Calculated properties

clean Si(001)-(2×1) surface, band of the antisymmetric Si-H stretch of SiH3 bonded to Si (one mode per cell) at the reacting site after the step Si2H6(g) → Si2H5* + H* (at the two atoms of one dimer (bare Si and bare C)), lateral cell size 2.4 nm² by r2SCAN+rVV10 (remark: the product may have lower forms) => mean length of the stretching bonds 1.485 Å, Cartesian force constant between the bond's two atoms (along the bond) 16.7 eV/Å²
low-cristobalite SiO2(101) (single-silanol coverage: 4.9 nm⁻²), band of the O-H stretch of weakly hydrogen-bonded OH bonded to Si (one mode per cell) at the reacting site after the step O-H* + Hf(OMe)4 → O-Hf(OMe)3* + MeOH, lateral cell size 1.6 nm² by r2SCAN+rVV10 (remark: the product may have lower forms) => mean length of the stretching bonds 0.966 Å, Cartesian force constant between the bond's two atoms (along the bond) 48.1 eV/Å², hydrogen-bond length from H to O 2.45 Å